Computed values

Formula & Space group & System & Functional & Result \\
\hline
HgAs₂O₆ & P3̄1m & - & full matrix elements in PBEsol, on HSE06's bands & mobility of electrons from a full-matrix-element calculation 190 cm2/V·s \\
Hf₃Si₂ & P4/mbm & - & r2SCAN+rVV10 & shear modulus 106 GPa; modulus of elasticity 259 GPa \\
Fe₄SrBaO₈ & P3̄1m & temperature: 300, mass of: Ba, mass: 24.0 & Boltzmann equation in the hybrid HSE06, with Ba's mass set to 24 & phonon ⟨Γ/ω⟩ at room temperature (HSE06, BTE, modified mass for one element) 5.85 %; relative coherence contribution to the lattice thermal conductivity at room temperature (BTE, HSE06, mass of one element modified) 23.99 %; Γ_4ph/Γ_total of heat-carrying modes (300 K, BTE, HSE06, modified mass for one element) 23.1 %; phonon mean free path at 50% cumulative lattice thermal conductivity at room temperature (BTE, HSE06, one element's mass changed) 6.7 nm \\
SnMg₂SiAs₄ & I4̄ & - & DFT (r2SCAN) & lattice thermal conductivity κa at room temperature from r2SCAN BTE calculations 14.23 W/m-K; κ_lat,b (300 K, BTE, r2SCAN) 14.23 W/m-K; lattice thermal conductivity κL in the c direction at room temperature from the phonon BTE with the r2SCAN functional 14.31 W/m-K; phonon MFP at 50% of cumulative κL at room temperature from the Boltzmann transport equation with r2SCAN 223.1 nm; r2SCAN-BTE orientationally averaged lattice thermal conductivity at room temperature in the isotopically pure limit 14.56 W/m-K; τ_4ph⁻¹/τ_tot⁻¹ for heat-carrying modes (r2SCAN-BTE, T = 300 K) 8.7 % \\
tongbaite (chrome carbide) & - & - & r2SCAN, with independent particles & extinction coefficient κ of the film at a wavelength of 193 nm 2.58; n_film(193 nm) 2.08 \\
Sc2Zr2O7 & C2/m & - & r2SCAN with the gap of HSE06, with independent particles & extinction coefficient κ of the film at a wavelength of 365 nm 0.00; n_film(365 nm) 2.01 \\
zinc(II) oxide & - & - & r2SCAN, for one domain at 0 K & magnitude of the longitudinal piezoelectric coefficient d33 along c 11.9 pC/N \\
ordered BeTe₀.₆Se₀.₄ & C2 & - & r2SCAN+rVV10 & V/N 20.2 Å³ per atom \\
GaMgNd & P6̄2m & (202̄1) surface & DFT (r2SCAN) & surface energy per unit area 1.16 J m⁻² \\
WBe₄O₇ & F4̄3m & - & DFT (r2SCAN) & Debye sound velocity 5.37 km s⁻¹; max. P-wave velocity VP over all directions 8.96 km s⁻¹; minimum sound velocity over all directions 4.22 km s⁻¹; polycrystalline acoustic impedance 43.3 MRayl; κ_min (Cahill, 300 K) 1.62 W/m-K \\
Sn₂Ca₅As₆ & Pbam & - & G0W0 with spin-orbit coupling & computed band gap Eg 1.01 eV \\
Ga₂GeS & I4̄2d & - & HSE06 with spin-orbit coupling where it matters, at 300 K & density of states effective mass for electrons mde with the HSE06 hybrid functional 0.10 m_0 \\
KSrNb2O6 & P4/mmm & - & G0W0@r2SCAN & G0W0/r2SCAN relative band narrowing at EF 8 %; occupied band width W_occ (G0W0 starting from r²SCAN) 0.69 eV; Fermi-level renormalisation factor Z from single-shot GW on r²SCAN 0.631 \\
BiGa₂P & I4̄2d & - & DFT (r2SCAN) & V/N 25.3 Å³ per atom \\
Mo₂TaO₆ & P4₂/mnm & - & HSE06, on the structure from r2SCAN & ion-clamped dielectric constant from the HSE06 hybrid functional 8.81 \\
Nb2RuAl3 & P63/mmc & (21-30) surface & DFT (r2SCAN) & surface energy per unit area 2.08 J m⁻² \\